{"formula": "gas-phase dissociative electron attachment e⁻ + Ti(NMe2)2 → Ti(NMe2) + NMe2⁻", "xc": "CCSD(T)//ωB97X-D3(BJ)", "remark": "not checked against measurements; a ground state's spin is unsure", "0 K thermochemical threshold energy [eV]": 3.29}
{"formula": "the gas-phase dissociative ionization e⁻ + IrCp(CO) → IrCp + CO⁺ + 2 e⁻", "xc": "CCSD(T)//ωB97X-D3(BJ)", "remark": "not checked against measurements; a ground state's spin is unsure", "0 K thermochemical threshold energy [eV]": 16.86}